DFT results

[DFT-PBE] hexagonal Ac1 Au1 Hg1 in P-6m2, No. 187: cell volume per atom = 28 Å3/atom
[DFT-r2SCAN] monoclinic I5 K1 O12 in C2, No. 5: magnetic moment = 0.0 Bohr magnetons per atom
[DFT-PBEsol] BaRhIrP2 in I-4m2: ρ(300 K) = 32 μΩ·cm
[DFT-r2SCAN] tetragonal Nb1 S1 Ta1 in P4/nmm, No. 129: calculated density = 9.79 g/cm³, signed distance to the hull of all other phases (positive above) = 8 meV per atom, atomisation energy per atom = 6.55 eV/atom, N(E_F) = 0.64 per eV per atom
[r2SCAN+rVV10] orthorhombic As1 Na1 in P212121, No. 19: cell volume per atom = 24 Å3/atom
[DFT-r2SCAN] tetragonal In1 Sn2 Yb2 in P4bm, No. 100: shear modulus = 28.3 GPa, Young modulus = 70.9 GPa
[Boltzmann equation in PET-MAD, on a structure that the potential relaxed and DFT didn't] trigonal Br4 Cs1 P1 Zn3 in P3m1, No. 156, temperature: 300: mean relative phonon linewidth at 300 K (BTE, machine-learning potential) = 26.5 %
[r2SCAN+D4] monoclinic H1 I3 O8 in P21/c, No. 14: magnetic moment = 0.0 Bohr magnetons per atom
[r2SCAN+rVV10] monoclinic B1 Rb1 Se3 Tl2 in P21/c, No. 14: cell volume per atom = 29 Å3/atom
[DFT-r2SCAN] cubic Lu1 Pt2 in Fd-3m, No. 227: calculated density = 17.28 g/cm³, signed distance to the hull of all other phases (positive above) = 78 meV per atom, atomisation energy per atom = 6.37 eV/atom, N(E_F) = 0.64 per eV per atom
[Boltzmann equation in r2SCAN] trigonal Mg2 P2 Pb1 in P-3m1, No. 164, temperature: 300: orientationally averaged κ_lat at 300 K from r2SCAN = 1.72 W/(m·K), r2SCAN BTE phonon thermal conductivity κ_ph in the direction of poorest heat conduction at 300 K = 1.27 W/(m·K), ratio of maximum to minimum directional lattice thermal conductivity at 300 K from the Boltzmann transport equation with the r2SCAN functional = 1.54, ⟨Γ/ω⟩ (phonon BTE, r2SCAN, 300 K) = 3.3 %, ratio of coherence conductivity κ_c to total lattice thermal conductivity κ_L at 300 K (BTE with the r2SCAN functional) = 8 %
[DFT-r2SCAN] tetragonal Ge2 Y1 Zn2 in I4/mmm, No. 139: solar absorption efficiency of a flat surface = 38 %, plasmonic figure of merit −ε′/ε″ at 800 nm = 0.16, optical reflectivity at a wavelength of 800 nm = 56 %, visible light transmittance of a film 10 nm thick = 20 %, polarization contrast in reflectance at 800 nm = 31 points